Computed values

| formula | space group | theory | magnitude of the Au quadrupole coupling constant [MHz] | highest nuclear quadrupole resonance frequency of gold [MHz] |
|---|---|---|---|---|
| CaAuBi intermetallic | P63mc | r2SCAN+rVV10 | 71.5 | 35.8 |